First-principles data

With GGA-PBEsol, we obtain for the (112̄0) facet of CsLaTe₂ (R3̄m, no. 166) (9.4 Å slab) a surface energy of 0.43 J/m². Calculations on a neutral selenium monovacancy in YAgSeTe (Cmm2, no. 35) (32-atom supercell, referenced to the pure elements) with r2SCAN meta-GGA yield a formation energy of 3.04 eV. With optB88-vdW, we obtain for D019 WCo₃ a density of states within about 0.4 eV of the Fermi level of 0.832 states/eV per atom, a spin polarisation near the Fermi level of -4.32 % and a largest spin moment on one atom of 0.305 μB. With r2SCAN meta-GGA, we obtain for the (11-20) surface of BaRh2Zn (R-3m) (11.1 Å film) a surface energy of 1.14 J/m². With HISS, we obtain for the (101̄0) facet of Mg₃Y₃Zn₂Al (P6̄2m, no. 189) (19.7 Å slab) a calculated band gap of 0.00 eV. With r2SCAN meta-GGA, we obtain for the (0001) facet of UPt₃ (P6₃/mmc, no. 194) (9.9 Å slab) a magnetic moment of 0.47 μB per atom. Calculations on a 2D form of LiCN₄H₂O (P1̄, no. 2) (thickness of 2 layers) with HSE06+D3 yield a height between the outermost atoms of 14.33 Å and a mean spacing of the layers of 7.393 Å. With r2SCAN meta-GGA, we obtain for silver on the palladium site (site 1 of 3) in Ca₂Pd₄ZnGe₃ (P4̄m2, no. 115) (on 1 of 16 sublattice sites) a substitution energy of 1.19 eV. Calculations on HfZrMoO₆ (Cm, no. 8) with r²SCAN+rVV10 yield a largest spin moment on one atom of 1.783 μB. With PET-MAD-S 1.6 (machine-learned potential), we obtain for LiSrMgSiN₃ (C2/m, no. 12) a bulk modulus of 105 GPa. With r2SCAN meta-GGA, we obtain for a neutral chromium monovacancy in CrAl (P4/nmm, no. 129) (32 atoms/cell) (remark: doubtful) a spin polarisation near the Fermi level of -4.25 %, a net spin moment of the cell of 2.479 μB and a largest spin moment on one atom of 2.304 μB. Calculations on S substituting for Te (site 1 of 2) in Be4SeTe3 (P-4m2) (1 in 24) with HSE06 hybrid DFT yield a calculated widest gap near the Fermi level of 2.627 eV and a calculated gap between filled and empty levels of 2.627 eV. Calculations on a neutral oxygen monovacancy (4-fold site) in TiBi₂FeO₆ (R3, no. 146) (30 atoms/cell) with PBEsol+DMFT yield a largest lasting moment of a d shell in the paramagnet of 3.837 μB and a largest instantaneous moment of a d shell of 3.868 μB. Calculations on ordered ZnSe₀.₅Te₀.₅ (R3m, no. 160) with HSE06 hybrid DFT yield a calculated widest gap near the Fermi level of 1.462 eV and a calculated gap between filled and empty levels of 1.462 eV. In the lab, ZnSe0.5Te0.5 (alloy, F-43m) shows a band gap of 2.3 eV. With BEEF-vdW, we obtain for Zr₂Ta₂NbFe (C2/m, no. 12) a volume of 18.8 Å³ per atom. Calculations on Re substituting for Si (site 2 of 2) in Pd2Si (P-62m) (11.1% Re) with r2SCAN meta-GGA yield a lattice constant a of 6.654 Å, a lattice constant c of 3.354 Å, a mean distance from the doped site to its 9 nearest neighbours of 2.657 Å and a change in volume per atom of 1.300 %. Calculations on Ti2Mo4Si5 (C2/c) with GGA-PBEsol (remark: doubtful: it relaxed to a cell whose proportions differ from the given one's by over 8%) yield a density of states within about 0.4 eV of the Fermi level of 0.635 states/eV per atom. Calculations on the (1 0 0) facet of LaNiRuGe₂ (I4̄m2, no. 119) (12.2 Å slab) with r²SCAN+rVV10 yield a surface energy of 1.71 J/m². Calculations on the (110) surface of Co3Cu4 (Imm2) (10.1 Å film) with r2SCAN meta-GGA yield a work function of 4.84 eV. Calculations on nitrogen on the oxygen site (site 2 of 6) in TaNbO₅ (C2, no. 5) (10% N doping) with SCAN0 (remark: doubtful) yield a calculated widest gap near the Fermi level of 2.707 eV. With AM05, we obtain for Fe2Co3PtNi2 (Cmmm) a density of states within about 0.4 eV of the Fermi level of 0.936 states/eV per atom, a spin polarisation near the Fermi level of -51.26 % and a largest spin moment on one atom of 2.762 μB. With BEEF-vdW, we obtain for a neutral Se vacancy (next to 2 Hf and 1 V) in a sheet of HfTiV2Se8 (36-atom cell) a density of states within about 0.4 eV of the Fermi level of 0.460 states/eV per atom, a spin polarisation near the Fermi level of 44.03 % and a largest spin moment on one atom of 1.332 μB. Calculations on a neutral S vacancy (next to 1 Ga and 2 In) in InGaSTe (Pm) (32-atom cell, from the pure elements) with GAM (remark: doubtful: it includes the strain energy of another functional's geometry) yield a formation energy of 1.67 eV. With HSE06 hybrid DFT, we obtain for potassium on the lanthanum site in monoclinic lanthanum tantalate (on 1 of 4 sublattice sites) (remark: doubtful: a hybrid seldom loses a moment, so this one has probably kept a false state from its start) a calculated widest gap near the Fermi level of 2.427 eV, a calculated gap between filled and empty levels of 2.427 eV, a net spin moment of the cell of 0.000 μB and a largest spin moment on one atom of 0.693 μB.